First-principles data

| Formula | Symmetry | Case | Method | Remark | Result |
|---|---|---|---|---|---|
| HZO | Pc, monoclinic | Cr_Hf, polar orthorhombic phase, Hf and Zr in alternate (001) planes, charge -1, spin 3/2, about C1 symmetry, nucleus: Cr with 6 O at 1.94 to 2.21 Å, part of the defect and with the most spin | DD-PBE0 on HSE06 geometries | - | site spin magnetisation (Voronoi-cell integration) 2.880 electrons |
| amorphous gallium zinc oxide with an atomic Ga:Zn ratio of 1:5 | - | Ga atom (bonded to 4 O; 3.72 Å from the defect) at an O vacancy holding one H (charge +1; as H on metal; the missing O was bonded to 4 Zn; nearest metals Zn at 1.6 Å, Zn at 2.0 Å, Zn at 2.1 Å, Zn at 2.9 Å and Zn at 3.5 Å) | HSE06 on r2SCAN geometries | such values missed their lab check; a learned potential made the glass | ⁷¹Ga QCC (C_Q) 8.1 MHz |
| an O vacancy near the interface of amorphous Al2O3 on monolayer MoS2 | - | 4.4 Å into the amorphous Al2O3 from interface 1, at a site bonded to 3 Al | r2SCAN+rVV10 | one site in one model; shallow levels aren't counted; includes a wider rearrangement of the stack; a lower structure may be missing | q (stable for all EF in the 1L-MoS2 gap) 2 e |
| elementary step SiH(CH3)3* → Si(CH3)3* + H* on the Ru(0001) surface precovered by 3.1 Me-amd nm⁻² | - | 1.59 nm² cell, Me-amd: N,N'-dimethylacetamidinate | r2SCAN+rVV10//rev-vdW-DF2 | the same calculation in rev-vdW-DF2 missed its lab check on clean surfaces' barriers; the barrier may be too high, as the path starts above the reactants' lowest state; the clean surface's cell may differ in width; the clean surface's value is doubtful | transition-state energy relative to that on the clean surface, both referenced to the gas phase 0.89 eV |
| reaction Hf(CH3)2(Cp)* → Hf(CH3)2* + (Cp)* on Hf/N-terminated HfN(100) | - | - | r2SCAN+rVV10//rev-vdW-DF2 | this method puts whole depositions too far uphill | reaction energy with each species adsorbed separately 0.49 eV |
| amorphous In-Ga-Zn oxide (In:Ga:Zn = 2:1:3) | - | In atom (bonded to 6 O; to 5 O without the defect; 3.79 Å from the defect) at interstitial H (charge -1; as a hydroxyl; nearest metals Zn at 2.4 Å, Ga at 2.5 Å, Ga at 2.5 Å, Ga at 2.6 Å and Zn at 3.3 Å) | HSE06 on r2SCAN geometries | such values missed their lab check, which had only other elements; a learned potential made the glass; metals trap two of the electrons, and in HSE06 such forms are almost never as stable as charge +1; includes a lasting rearrangement of the glass | ¹¹⁵In C_Q 216 MHz |
| clean Mo(110) | - | Si atom (in SiH2; bonded to 2 H, and to 4 Mo of the surface) of reacted SiH3Cl (split into SiH2 (on Mo), H (on Mo) and Cl (on Mo)), coverage 0.89 × 10¹⁴ cm⁻² | PBEsol ΔSCF on r2SCAN+rVV10 geometries | its lab check passed, but had no case like this; other products may be lower | binding energy of the Si 2p3/2 photoemission line (zero at the Fermi level, calibrated using one measured line) 99.29 eV |
| clean p(2×2)-reconstructed Si(100) surface with asymmetric (buckled) dimers after uptake of 3.4 N atoms/nm² | - | reaction 1/2 N2(g) → N(surface), 1.18 nm² slab cell | r2SCAN+rVV10 | this method missed its lab check on metals; a rebuilt layer, which a real surface needn't reach | integral reaction energy at this coverage, averaged from zero coverage -1.44 eV; ΔEr averaged over the coverage interval starting at 1.7 nm⁻² and ending at this coverage -1.61 eV |